Compound  Symmetry  Functional  Result
Zn3MgS4  P-43m  r2SCAN+rVV10  shear elastic modulus 30 GPa; Young modulus 79 GPa
HgPd8K3 (10-11) surface  R3m  DFT (r2SCAN)  surface energy σ 0.76 J m-2
Li6Cs2Sb2Te  R-3m  r2SCAN+rVV10  magnetic moment per atom 0.00 μB/atom
Lu2CaO4  Fd-3m  hybrid DFT (HSE06)  calculated smallest direct band-gap energy E_g,dir 5.53 eV; calculated E_gap with SO coupling 5.42 eV